First-principles data

1. tetragonal GaLiNa2I4 (space group I4/mmm, tetragonal): r²SCAN (remark: doubtful: the cell and its end members may not have kept one structure) ΔH_mix relative to Na3GaI4 (I4/mmm) and Li3GaI4 (I4/mmm) 2.170 meV atom⁻¹